DFT-HSE06 run on rhombohedral YBiZrO₅ in R3m finished: calculated direct band gap = 4.55 eV